a-InGaZnO4 (cooling rate 270 K/ps), O atom (neighbours Zn at 1.87 Å (which has 4 O), Zn at 1.93 Å (4 O), In at 2.09 Å (6 O); 2.57 Å from the defect) at interstitial H (charge 0; as H on metal; nearest metals Zn at 1.7 Å, Zn at 1.9 Å, In at 2.7 Å, Ga at 2.9 Å and Ga at 3.1 Å)
functional: r²SCAN
remark: a learned potential made the glass; the structure isn't a minimum in HSE06; this form is never the stable one in HSE06
¹⁷O isotropic hyperfine coupling constant: -18.4 MHz
¹⁷O hyperfine principal value (smallest in magnitude): 0.4 MHz
oxygen-17 principal hyperfine parameter A of intermediate magnitude: 0.7 MHz
largest-magnitude principal component of the oxygen-17 hyperfine interaction: -56.2 MHz